Computed values

At the r2SCAN meta-GGA level, Ta_Hf in K2PbHfSe4 in P2/m, monoclinic (1-in-4 replacement) shows a net spin moment of the cell of 1 μB and a largest spin moment on one atom of 0.626 μB.
According to r2SCAN+rVV10, Mn_Ni in MgNiO2 in Pmmm, orthorhombic (1-in-8 replacement) has a substitution energy of -1.4 eV.
According to rVV10, a 2D sheet of ZrICl in C2/m, monoclinic (1L) has a cleavage energy of 0.3 J/m².
According to DFT (PBEsol), MnFeAu8Zn6 in I4/mmm has a magnetic moment of 0.4 μB per atom.
At the PET-MAD-S 1.6 (machine-learned potential) level, neutral Ga_Zn in LaZnGa3 in I4mm, tetragonal (25-atom cell, chemical potentials of the pure elements) shows a formation energy of 0.0 eV.
According to PET-MAD-S 1.6 (machine-learned potential), Sc2Pd2Ge3 in Cmcm has a lowest optical phonon at the zone centre (negative if imaginary) of 37.16 cm⁻¹.
According to MEAM (force field), a (10-10)-oriented surface of PdNi5 in P-3m1, trigonal (d_slab = 8.8 Å) has a surface energy of 1.7 J/m².
According to HSE06 hybrid DFT, the (100) surface of Ag2Cu in P4/nmm (9.9 Å film) has a calculated band gap of 0.0 eV.